First-principles data

orthorhombic ordered Li4Sn0.5Si0.5O4 (Amm2)
functional: GLLB-SC
remark: doubtful
orientationally averaged effective hole mass (harmonic average): 2.748 m0

tetragonal V7Pd (I4/mmm)
functional: r2SCAN meta-GGA
average DOS within approximately ±0.2 eV of the Fermi level: 0.829 states/eV per atom

K2FeSe2O6 (R-3m)
functional: DFT-LDA
calculated band gap: 0.0 eV

monoclinic Sb2STe2 (P2/m), +2% axial strain in the [010] direction
functional: HSE06+D3
lowest photon energy hν with α ≥ 10 μm⁻¹: 1.194 eV
power reflection coefficient at 589 nm: 56.71 %
refractive index at 589 nm: 5.249
589 nm extinction coefficient: 3.074
refractive index at 193 nm: 1.091
193 nm extinction coefficient: 1.746

monoclinic Ba2BiTaO6
functional: DFT (PBEsol)
electron band mass: 0.47 m0

cubic Sn3PbTe4 (Pm-3m)
functional: TM
cell volume per atom: 32 Å³/atom

trigonal zinc sulfide (ZnS) (P3m1)
functional: HSE06 hybrid DFT
ΔHf: -0.9 eV atom⁻¹
measured: ZnS (phase not stated): formation enthalpy -205.6 kJ/mol, or -1.065 eV/atom (298 K)

alpha-tellurium dioxide (P41212), +2% axial strain in the [001] direction
functional: LAK
energy relative to the unstrained structure: 1.036 meV/atom
σ_uniaxial (tensile > 0): 1.409 GPa

stannite-type copper cadmium tin sulfide
functional: vdW-DF-cx
calculated band gap: 0.0 eV
measured: band gap 1.4 eV (tetragonal)

rhombohedral TlScF6 (R-3)
functional: SCAN
electron band mass: 0.87 m0

orthorhombic silver aluminate (AgAlO2) (Pna21)
functional: r2SCAN meta-GGA
orientationally averaged effective hole mass (harmonic average): 2.326 m0

orthorhombic FeNi7B4 (Cmm2)
functional: DFT (PBEsol)
a-axis lattice constant: 4.191 angstrom
unit cell dimension b: 6.993 angstrom
c lattice constant: 6.970 angstrom
density: 8.290 g/cc
mean NN distance: 2.107 angstrom
min. Ni–1NN distance: 2.102 angstrom

USiS (P4/nmm), +2.4% biaxial strain in the (001) plane, other dimensions held
functional: DFT (PBEsol)
average DOS within approximately ±0.2 eV of the Fermi level: 1.666 states/eV per atom
spin polarisation near the Fermi level: 73.27 %
highest spin magnetic moment among all atomic sites: 1.505 Bohr magnetons
energy relative to the unstrained structure: 22.58 meV/atom
mean in-plane stress (negative in compression): 7.675 GPa

hexagonal GdLaO3 (P63/mmc)
functional: MACE-MPA-0 (machine-learned potential)
ΔHf: -3.4 eV atom⁻¹

tetragonal Ti6ZnSn (P4/mmm), -1% axial strain in the [001] direction
functional: DFT-LDA
average DOS within approximately ±0.4 eV of the Fermi level: 1.363 states/eV per atom

orthorhombic ordered Cd0.5Hg0.5S (Pna21), -0.75% (001) biaxial strain
functional: DD-r2SCANH+SOC
calculated direct gap Eg,dir: 1.514 eV

tetragonal GeGa2S4 (I-4m2)
functional: DFT (PBEsol)
calculated band gap: 0.0 eV

rhombohedral MgLa2SiO6 (R-3), -2.4% (0001) biaxial strain
functional: r2SCAN meta-GGA
remark: doubtful
orientationally averaged effective hole mass (harmonic average): 1.739 m0

monoclinic AgPb2As3 (Cc), in the AgGe2As3 lattice
functional: TASK
average DOS within approximately ±0.4 eV of the Fermi level: 0.397 states/eV per atom

tetragonal SmLa2O4Cl (P4/mmm)
functional: HSE12s
average DOS within approximately ±0.2 eV of the Fermi level: 0.527 states/eV per atom
spin polarisation near the Fermi level: 100 %
highest spin magnetic moment among all atomic sites: 4.978 Bohr magnetons

Ta2Mo9 (C2/m), +0.75% shear strain between [001] and [010]
functional: DFT-LDA
average DOS within approximately ±0.4 eV of the Fermi level: 0.536 states/eV per atom

ZrCuF6 (Fm-3m), on the lattice of ZrAuF6
functional: PBEsol+DMFT
maximum long-time d-shell magnetic moment in the paramagnetic phase: 0.980 Bohr magnetons
highest instantaneous on-site magnetic moment of the d electrons: 0.991 Bohr magnetons

cubic ZrAu3S4 (P-43m)
functional: PET-OMat-S (machine-learned potential)
isotropic aggregate VP: 2.976 km s⁻¹
transverse acoustic velocity vT in polycrystalline form: 1.637 km s⁻¹
Debye temperature (elastic): 180.8 K

rhombohedral PbNiC2O6 (R-3m), pressurized to 2.5 GPa
functional: vdW-DF2
calculated band gap: 1.1 eV

rhombohedral ordered Na2.5Li0.5Sb0.5As0.5 (R3m)
functional: PET-OMat-S (machine-learned potential)
compression modulus: 18 GPa

rock-salt uranium antimonide
functional: HSE06 hybrid DFT
average DOS within approximately ±0.2 eV of the Fermi level: 0.193 states/eV per atom
spin polarisation near the Fermi level: 59.62 %
highest spin magnetic moment among all atomic sites: 2.768 Bohr magnetons
measured: ordered moment 2.82 μB (rock-salt, for U, neutron scattering)

tetragonal ordered GaP0.4As0.2Sb0.4 (I-4m2)
functional: PET-OMAD-S+D3(BJ) (machine-learned potential)
remark: without LO-TO splitting
highest phonon wavenumber at q = 0 (without LO–TO splitting): 347 1/cm

bct tin (I4/mmm)
functional: r2SCAN meta-GGA
elastic constant C13: 49.61 GPa
elastic constant C33: 47.44 GPa
elastic constant C44: 18.38 GPa
VRH Poisson's ratio: 0.442
isotropic aggregate VP: 2.799 km s⁻¹
transverse acoustic velocity vT in polycrystalline form: 0.902 km s⁻¹
measured: Sn (I41/amd): Poisson's ratio 0.33 (293 K, annealed), transverse speed of sound 1670 m/s, or 1.67 km/s (298 K, rolled); Sn (phase not stated): longitudinal speed of sound 3.32 km/s (bulk (plate) velocity)

cubic TaFe (Pm-3m), ↑↑↓↓ spin order
functional: DFT (PBEsol)
mean NN distance: 2.621 angstrom

monoclinic Cu2TiTe3 (P21/m)
functional: HSE06+D3(BJ)
calculated band gap: 0.4 eV

monoclinic MoZrW2C4 (P2/m)
functional: AM05
remark: doubtful: it includes the strain energy of another functional's geometry
ΔHf: -0.1 eV atom⁻¹

orthorhombic thorium oxyfluoride (ThOF2) (Pmmn)
functional: r2SCAN meta-GGA
remark: doubtful: the cell is unstable against strain in DFT
compression modulus: 168 GPa